Simulation summary

(331)-oriented actinium surface (space group Fm3̄m)
functional: r2SCAN meta-GGA
specific surface energy: 0.68 J m-2

Ca2AuSi (space group Amm2), (013) surface
functional: r2SCAN meta-GGA
specific surface energy: 0.78 J m-2

(110)-oriented Al₃LaNi₂ surface (space group Cmcm)
functional: RPBE
RPBE energy of CH₄ fragments coadsorbed on neighboring sites: 0.11 eV

Co₂RuSb₃Zr₃ (space group P3m1)
functional: r2SCAN meta-GGA
ΔEf: -0.72 eV atom⁻¹